Simulation summary

[r²SCAN+rVV10] hexagonal Ag2Bi2Al2S3Cl8 [#190]: bulk over shear modulus = 2.77, longitudinal sound speed = 3.05 km/s, transverse sound speed = 1.51 km/s, mean sound speed = 1.69 km/s, Debye temperature = 169 K, minimum lattice thermal conductivity = 0.38 W/(m K)
[r²SCAN+rVV10] rhombohedral La2PtS [#166]: field gradient Vzz (La) = -7.01 ×10²¹ V/m², field gradient's asymmetry (La) = 0.00, quadrupole coupling size (La) = 34.9 MHz, highest NQR line (La) = 7.48 MHz, field gradient Vzz (S) = -0.51 ×10²¹ V/m², field gradient's asymmetry (S) = 0.00
[r²SCAN] rhombohedral Ba2AlTe3O12 [#166]: electrons per atom (filled shells, Te 5p) = 1.3, band centre from the Fermi level (filled shells, Te 5p) = -8.59 eV, electrons per atom (filled shells, O 2p) = 4.9, band centre from the Fermi level (filled shells, O 2p) = -5.51 eV
[r²SCAN+rVV10] monoclinic C18H12Br2 [#14]: field gradient Vzz (Br) = 72.4 ×10²¹ V/m², field gradient's asymmetry (Br) = 0.10, quadrupole coupling size (Br) = 541 MHz, highest NQR line (Br) = 271 MHz